Calculated properties

According to PBEsol, a neutral Hf-on-Ti antisite in a sheet of Hf2TiS6 (36-atom cell) has a height between the outermost atoms of 2.936 Å, a mean outward shift of the defect site's first shell of neighbours of 0.086 Å and a largest shift of a host atom of 0.088 Å.

At the PBE level, a neutral Cl vacancy in a sheet of CoCl2 (36-atom cell) shows a height between the outermost atoms of 2.761 Å, a mean outward shift of the defect site's first shell of neighbours of 0.271 Å and a largest shift of a host atom of 0.275 Å.